Computed values

Formula & Theory & Remark & Result \\
\hline
orthorhombic Bi$_2$TeO$_6$(010)/scheelite-type SrZnF$_4$(001) junction & r²SCAN+rVV10 & - & work of separation 1.72 J/m²; shortest distance across 2.03 Å; interface dipole -0.11 eV \\
orthorhombic Si$_2$N$_2$O(110)/hexagonal CaIn$_2$P$_2$(0001) junction & r²SCAN+rVV10 & - & work of separation 1.58 J/m²; shortest distance across 2.11 Å; interface dipole 1.16 eV \\
body-centered cubic Mo(110)/cubic Si(110) junction & r²SCAN+rVV10 & this method failed a lab check: work of separation & work of separation 4.01 J/m² \\
hexagonal Y$_5$Ge$_3$(10-10)/zinc-blende BN(110) junction & r²SCAN+rVV10 & this method failed a lab check: work of separation & work of separation 1.94 J/m² \\
Pd-ended PdCoO$_2$(0001) covered by Pt(001) & r²SCAN+rVV10 & - & work of separation 4.49 J/m²; work of adhesion (at most twice the metal's surface energy) 4.49 J/m²; contact angle 37 degrees; spacing 2.22 Å \\
stannite-type Cu$_2$CdSnTe$_4$(101)/t-HfO$_2$(101) junction & r²SCAN+rVV10 & - & work of separation 0.55 J/m²; shortest distance across 2.02 Å; interface dipole 0.40 eV \\
hexagonal TaSi$_2$(10-10)/CaF2-type NiSi$_2$(110) junction & r²SCAN+rVV10 & - & work of separation 2.79 J/m²; shortest distance across 2.36 Å; contact potential -0.91 eV \\
hexagonal BeO(0001)A/orthorhombic GdScO$_3$(110) junction & r²SCAN+rVV10 & - & work of separation 2.02 J/m²; shortest distance across 1.61 Å; interface dipole 1.31 eV \\
bcc Cr(100)/orthorhombic BaCl$_2$(100) junction & r²SCAN+rVV10 & this method failed a lab check: work of separation & work of separation 0.71 J/m² \\
cubic VN(100)/pyrite-type PdAs$_2$(100) junction & r²SCAN+rVV10 & - & work of separation 1.42 J/m²; shortest distance across 2.53 Å; contact potential -1.61 eV \\
D019 Ti$_3$Al(10-10)/cubic ScPt(110) junction & r²SCAN+rVV10 & - & work of separation 3.51 J/m²; shortest distance across 2.47 Å; contact potential -0.14 eV \\
Ir(001) on Mo2C(111) (ζ-Fe2N structure) & r²SCAN+rVV10 & this method failed its lab check & work of separation 4.78 J/m²; work of adhesion (at most twice the metal's surface energy) 4.78 J/m²; contact angle 70 degrees \\
I4/m Zr5Te4(110) on P-3m1 Rb2PtC2(10-10) & r²SCAN+rVV10 & this method failed a lab check: work of separation & work of separation 0.36 J/m² \\
cubic TiIr$_3$(110)/cubic SiGe(110) junction & r²SCAN+rVV10 & this method failed a lab check: work of separation & work of separation 4.52 J/m² \\
cubic InAs(100)/tetragonal ThOS(001) junction & r²SCAN+rVV10 & - & work of separation 0.32 J/m²; shortest distance across 2.83 Å; interface dipole -0.14 eV \\
Pna21 MgGeN2(010) on F-43m GaP(110) & r²SCAN+rVV10 & - & work of separation 1.55 J/m²; shortest distance across 1.73 Å; interface dipole -0.83 eV \\